Relaxed structures from a DFT study of the aqueous equilibrium [Cu(OH)3(H2O)2]⁻ ⇌ [Cu(OH)4]²⁻ + H2O + H⁺

They can include metastable forms and fragments. Learned potentials proposed many of the starting structures.

A dissolved species (1 Cu, 4 H and 4 O atoms, charge -2, doublet), relaxed in B3LYP-D4 in a continuum of water:
9
pbc="F F F"
Cu -0.001 0 0
O 1.635 -0.566 0.949
O 1.093 1.073 -1.241
O -1.637 0.598 -0.927
O -1.093 -1.098 1.223
H 1.34 -1.157 1.656
H 2.012 0.93 -0.972
H -1.337 1.186 -1.635
H -2.011 -0.966 0.946

A dissolved species (1 Cu, 4 H and 4 O atoms, charge -2, doublet), relaxed in B3LYP-D4 in a continuum of water:
9
pbc="F F F"
Cu -0.094 0.109 0.125
O 0.743 -0.72 1.709
O 0.902 -1.012 -1.158
O -0.967 1.013 -1.398
O -1.137 1.243 1.362
H -1.689 1.804 0.799
H 1.48 -1.62 -0.676
H -0.601 0.589 -2.187
H 1.363 -1.405 1.424

A dissolved species (1 Cu, 4 H and 4 O atoms, charge -2, doublet), relaxed in B3LYP-D4 in a continuum of water:
9
pbc="F F F"
Cu 0.131 0.234 0.008
O 0.646 -1.578 -0.579
O 1.929 0.867 -0.509
O -1.7 -0.296 0.513
O -0.275 2.07 0.616
H 2.381 0.087 -0.861
H -1.827 -1.237 0.326
H -0.098 -2.182 -0.451
H -1.187 2.036 0.937

A dissolved species with 12 outer waters (1 Cu, 28 H and 16 O atoms, charge -2, doublet), relaxed in B3LYP-D4 in a continuum of water:
45
pbc="F F F"
Cu -0.456 0.139 0.748
O 0.287 -1.677 0.921
O 0.755 0.523 -0.747
O -1.583 1.678 0.235
O -1.35 -0.022 2.485
H -0.155 -2.129 1.657
H 1.524 -0.059 -0.683
H -1.068 2.272 -0.334
H -2.021 0.674 2.58
O -1.668 -2.528 3.165
H -1.622 -1.544 2.956
H -1.252 -2.617 4.035
O 0.578 3 -1.688
H 0.759 2.093 -1.316
H 0.176 2.806 -2.56
O 2.862 -1.558 0.959
H 1.846 -1.66 1.011
H 3.227 -2.279 1.493
O -0.558 2.03 -4.142
H -0.691 1.152 -3.702
H -1.452 2.361 -4.31
O 0.637 0.496 4.124
H -0.145 0.293 3.516
H 0.752 -0.303 4.66
O 2.652 0.155 -3.199
H 1.991 0.659 -2.698
H 2.712 -0.696 -2.7
O -0.815 -0.306 -2.712
H -0.19 0.007 -1.986
H -1.709 -0.146 -2.331
O -3.186 0.363 -1.388
H -3.73 0.998 -1.875
H -2.62 0.919 -0.762
O 2.741 -2.222 -1.767
H 2.915 -1.99 -0.826
H 1.789 -2.486 -1.757
O -3.002 2.536 2.25
H -2.466 2.283 1.433
H -3.926 2.404 1.994
O 2.813 0.857 2.415
H 2.049 0.714 3.02
H 2.881 0.021 1.904
O 0.017 -2.774 -1.495
H -0.356 -2.037 -2.022
H 0.06 -2.402 -0.564

A dissolved species with 12 outer waters (1 Cu, 28 H and 16 O atoms, charge -2, doublet), relaxed in B3LYP-D4 in a continuum of water:
45
pbc="F F F"
Cu -0.123 0.126 -0.59
O 1.593 -0.767 -0.249
O 0.736 1.303 -1.908
O -1.879 0.925 -1.016
O -0.948 -0.927 0.837
H 1.432 -1.597 0.221
H 1.616 0.957 -2.127
H -1.808 1.315 -1.904
H -1.879 -0.675 0.913
O 0.105 -1.867 3.087
H 0.927 -1.366 3.288
H -0.277 -1.452 2.259
O 3.245 -0.484 -2.261
H 4.041 -0.089 -1.878
H 2.65 -0.678 -1.472
O -3.926 -0.679 -0.869
H -3.132 -0.05 -0.957
H -4.638 -0.269 -1.381
O -0.888 -3.306 -0.39
H -0.924 -2.411 0.058
H -1.798 -3.43 -0.74
O 2.428 -0.426 3.727
H 2.731 -0.013 2.871
H 3.149 -1.02 3.986
O -0.975 1.929 -3.776
H -0.977 2.897 -3.815
H -0.247 1.699 -3.114
O -1.877 3.016 0.572
H -2.623 3.582 0.325
H -1.942 2.209 -0.035
O 0.595 3.616 -0.615
H -0.282 3.519 -0.179
H 0.7 2.759 -1.13
O -3.511 -3.31 -1.41
H -3.688 -2.35 -1.226
H -4.138 -3.791 -0.849
O 3.147 0.65 1.367
H 2.879 1.596 1.321
H 2.538 0.153 0.742
O 2.437 3.346 1.331
H 3.194 3.892 1.073
H 1.763 3.48 0.608
O 0.353 -4.364 1.879
H -0.118 -4.134 1.047
H 0.338 -3.515 2.38

A dissolved species with 12 outer waters (1 Cu, 28 H and 16 O atoms, charge -2, doublet), relaxed in B3LYP-D4 in a continuum of water:
45
pbc="F F F"
Cu 0.029 0.417 -0.732
O 1.53 0.004 0.463
O 1.063 1.869 -1.566
O -1.281 0.437 -2.201
O -1.243 -0.627 0.369
H 1.473 -0.906 0.813
H 1.999 1.758 -1.332
H -0.99 1.056 -2.89
H -2.132 -0.434 0.026
O 1.256 1.616 2.494
H 1.416 0.992 1.707
H 1.966 1.42 3.122
O 0.017 4.021 -0.428
H 0.563 4.773 -0.699
H 0.449 3.221 -0.856
O 3.78 0.857 -0.537
H 4.142 1.457 0.131
H 2.949 0.467 -0.111
O 0.443 2.152 -4.083
H 0.185 3.079 -4.187
H 0.75 2.073 -3.123
O 1.452 -2.778 1.469
H 1.003 -2.62 2.331
H 0.721 -3.001 0.851
O 2.084 -1.483 -3.036
H 1.121 -1.713 -3.04
H 2.41 -1.776 -3.898
O -0.686 -3.059 -0.304
H -1.403 -3.65 -0.03
H -0.969 -2.122 -0.012
O -1.023 0.07 2.873
H -0.254 0.687 2.86
H -1.14 -0.194 1.898
O -3.286 1.253 3.834
H -3.51 0.764 4.639
H -2.46 0.819 3.498
O -3.692 0.337 -1.22
H -4.13 -0.412 -1.65
H -2.798 0.417 -1.683
O 0.072 -2.218 3.842
H -0.342 -1.362 3.547
H 0.657 -1.975 4.575
O -0.611 -2.047 -2.935
H -0.912 -1.116 -2.713
H -0.673 -2.522 -2.077

A dissolved species with 12 outer waters (1 Cu, 28 H and 16 O atoms, charge -2, doublet), relaxed in B3LYP-D4 in a continuum of water:
45
pbc="F F F"
Cu 0.209 -0.798 0.168
O 2.068 -1.319 0.527
O 0.829 0.828 -0.725
O -1.618 -0.5 -0.49
O -0.481 -2.039 1.548
H 2.053 -2.194 0.95
H 1.794 0.882 -0.694
H -1.588 -0.02 -1.33
H -1.387 -2.298 1.313
O -0.6 -0.098 3.303
H -0.593 -0.916 2.703
H -0.903 -0.406 4.17
O 3.126 -1.562 -1.87
H 2.717 -1.484 -0.945
H 2.9 -2.454 -2.171
O -1.482 3.404 -2.491
H -1.054 4.231 -2.758
H -1.212 3.272 -1.544
O -0.634 2.882 0.062
H -0.018 2.131 -0.2
H -1.319 2.434 0.601
O -3.353 -2.323 0.346
H -2.744 -1.654 -0.078
H -3.859 -1.789 0.993
O 2.499 0.351 -3.766
H 2.658 -0.353 -3.09
H 1.544 0.573 -3.683
O -0.171 0.937 -3.136
H -0.602 1.816 -3.129
H 0.223 0.874 -2.209
O 1.284 -3.924 1.946
H 0.55 -3.241 1.831
H 1.541 -3.861 2.877
O -2.402 1.09 1.479
H -1.804 0.795 2.201
H -2.136 0.503 0.702
O 2.205 0.254 2.757
H 2.216 -0.306 1.935
H 1.273 0.203 3.053
O -4.595 -0.441 2.138
H -3.839 0.173 1.953
H -4.493 -0.685 3.07
O 3.571 2.53 -2.458
H 3.22 1.754 -2.962
H 4.406 2.751 -2.896

A dissolved species with 12 outer waters (1 Cu, 30 H and 17 O atoms, charge -2, doublet), relaxed in B3LYP-D4 in a continuum of water:
48
pbc="F F F"
Cu -0.624 0.641 1.14
O 1.174 0.739 1.948
O 0.084 1.495 -0.463
O -2.432 0.666 0.364
O -1.284 -0.397 2.68
H 1.125 0.438 2.871
H 1.045 1.516 -0.352
H -2.45 1.296 -0.371
H -2.231 -0.214 2.794
O 1.01 -2.76 -0.237
H 0.226 -2.714 0.37
H 1.612 -2.027 0.037
O 2.432 2.999 1.471
H 1.942 2.155 1.731
H 3.091 3.136 2.167
O -0.05 0.559 -2.927
H -0.059 0.851 -1.965
H 0.122 -0.406 -2.899
O 0.331 -0.219 4.711
H -0.358 -0.318 3.976
H 0.615 -1.123 4.912
O 3.485 1.728 -0.781
H 3.296 0.817 -0.463
H 3.188 2.29 -0.027
O 0.128 3.858 -1.749
H 0.833 3.578 -2.363
H 0.001 3.036 -1.201
O 2.711 -0.695 0.445
H 3.445 -1.036 0.978
H 2.128 -0.16 1.093
O -4.184 0.683 2.315
H -4.812 -0.023 2.103
H -3.568 0.726 1.519
O 0.284 -2.231 -2.748
H 0.569 -2.456 -1.815
H 0.883 -2.715 -3.336
O -3.173 -1.786 -0.381
H -2.896 -0.847 -0.171
H -2.923 -1.941 -1.318
O -1.222 -2.722 1.355
H -1.93 -2.524 0.696
H -1.217 -1.891 1.916
O -2.429 -2.326 -3.037
H -1.443 -2.368 -2.979
H -2.707 -3.229 -3.255
O 2.167 2.25 -3.2
H 2.636 2.072 -2.351
H 1.427 1.599 -3.202

A dissolved species with 12 outer waters (1 Cu, 30 H and 17 O atoms, charge -2, doublet), relaxed in B3LYP-D4 in a continuum of water:
48
pbc="F F F"
Cu 0.524 0.285 0.945
O 1.921 -0.612 2.013
O 1.836 1.288 -0.104
O -0.852 0.616 -0.409
O -0.866 -0.26 2.245
H 1.598 -0.695 2.925
H 2.685 1.297 0.368
H -0.462 1.056 -1.177
H -1.641 0.305 2.107
O 1.243 -2.946 0.843
H 0.295 -2.996 1.097
H 1.562 -2.115 1.299
O -1.61 4.327 -0.158
H -2.117 3.54 0.169
H -2.141 4.682 -0.886
O 0.962 -2.425 -1.869
H 1.288 -1.51 -2.061
H 1.082 -2.558 -0.897
O 2.427 -4.247 -3.266
H 3.344 -4.145 -2.972
H 1.92 -3.574 -2.742
O 1.95 0.071 -2.443
H 1.962 0.517 -1.54
H 1.344 0.642 -2.961
O -2.596 -1.34 -0.748
H -2.345 -1.939 -0.013
H -1.907 -0.611 -0.691
O -2.68 2.025 0.808
H -3.505 1.558 0.56
H -1.964 1.5 0.324
O 0.193 2.02 -3.559
H 0.4 2.605 -2.782
H 0.544 2.49 -4.33
O -4.717 0.192 0.038
H -5.226 0.4 -0.759
H -3.991 -0.414 -0.272
O 0.241 -0.516 4.604
H 0.008 -1.406 4.906
H -0.258 -0.399 3.736
O -1.479 -2.667 1.481
H -1.279 -1.734 1.837
H -1.94 -3.133 2.192
O 0.813 3.423 -1.313
H 1.202 2.667 -0.781
H -0.015 3.691 -0.858
O 4.147 0.733 1.795
H 3.315 0.171 1.926
H 4.785 0.141 1.371

A dissolved species with 12 outer waters (1 Cu, 30 H and 17 O atoms, charge -2, doublet), relaxed in B3LYP-D4 in a continuum of water:
48
pbc="F F F"
Cu 0.211 0.161 -0.316
O 1.679 -0.264 0.954
O 1.483 0.985 -1.562
O -1.263 0.476 -1.562
O -1.062 -0.531 1.017
H 1.309 -0.775 1.689
H 2.31 0.476 -1.616
H -0.925 0.92 -2.357
H -1.945 -0.508 0.621
O 2.294 -2.501 -0.599
H 1.409 -2.868 -0.829
H 2.095 -1.731 -0.011
O -3.596 1.176 -0.556
H -3.412 1.732 0.233
H -2.695 0.983 -0.959
O 0.407 1.661 -3.827
H 0.892 1.409 -2.973
H 0.388 2.629 -3.826
O -0.57 -2.983 1.743
H -0.787 -2.022 1.495
H -1.361 -3.319 2.189
O 1.613 2.118 2.2
H 1.705 1.224 1.755
H 2.329 2.158 2.85
O -2.2 -1.954 -2.038
H -2.968 -1.937 -1.429
H -1.811 -1.034 -1.923
O 1.954 3.331 -0.361
H 1.883 3.072 0.579
H 1.804 2.466 -0.841
O -2.975 2.808 1.652
H -2.254 2.326 2.141
H -3.693 2.905 2.295
O -0.261 -3.589 -0.944
H -0.949 -3.012 -1.36
H -0.418 -3.486 0.024
O -4.331 -1.421 -0.194
H -4.061 -1.695 0.695
H -4.107 -0.453 -0.242
O 4.289 0.234 0.741
H 3.324 0.015 0.884
H 4.776 -0.395 1.293
O 4.017 -0.712 -1.883
H 3.412 -1.446 -1.634
H 4.268 -0.342 -1.007
O -1.03 1.361 2.858
H -1.047 0.611 2.186
H -0.132 1.741 2.755

A dissolved species with 12 outer waters (1 Cu, 30 H and 17 O atoms, charge -2, doublet), relaxed in B3LYP-D4 in a continuum of water:
48
pbc="F F F"
Cu 0.264 0.238 -0.319
O 1.737 -0.252 0.915
O 1.534 1.016 -1.596
O -1.225 0.594 -1.539
O -1.012 -0.412 1.031
H 1.353 -0.726 1.668
H 2.353 0.493 -1.651
H -0.891 1.029 -2.34
H -1.893 -0.385 0.63
O 2.235 -2.505 -0.653
H 1.338 -2.864 -0.849
H 2.068 -1.732 -0.059
O -3.149 2.76 1.753
H -2.473 2.249 2.27
H -3.934 2.785 2.32
O -0.606 -2.886 1.754
H -0.783 -1.918 1.508
H -1.404 -3.182 2.216
O -4.284 -1.37 -0.184
H -3.949 -1.643 0.684
H -4.073 -0.399 -0.245
O -0.339 -3.548 -0.924
H -0.989 -2.938 -1.354
H -0.49 -3.42 0.042
O -1.211 1.299 2.984
H -1.107 0.603 2.252
H -1.536 0.813 3.756
O 4.385 0.024 0.686
H 3.405 -0.114 0.83
H 4.815 -0.684 1.187
O -2.173 -1.832 -2.056
H -2.945 -1.825 -1.451
H -1.779 -0.917 -1.921
O 2.114 2.145 2.138
H 1.973 1.257 1.704
H 3.04 2.132 2.42
O 3.991 -0.775 -1.969
H 3.359 -1.486 -1.723
H 4.29 -0.453 -1.089
O 1.965 3.384 -0.422
H 2.042 3.102 0.513
H 1.832 2.516 -0.9
O -3.592 1.23 -0.564
H -2.677 1.068 -0.949
H -3.446 1.764 0.249
O 0.449 1.684 -3.859
H 0.937 1.431 -3.007
H 0.481 2.651 -3.888
